compound, symmetry, case, functional, remark, result
ZnSnO2, P4mm, -, rVV10, without LO-TO splitting, ω_max(Γ) 500 1/cm
KNaFeF4, I4mm, under an applied pressure of 6 GPa, PBE0, -, magnetic moment per atom 0.00 μ_B/atom
GeSiO4, C2/c, -, DFT (PBEsol), -, hole conductivity effective mass (directional harmonic mean) 1.905 m_0
Ta2TiC3, P-3m1, -, revPBE, -, "near-Fermi-level density of states (DOS, window half-width ≈ 0.2 eV) 0.324 states/eV per atom"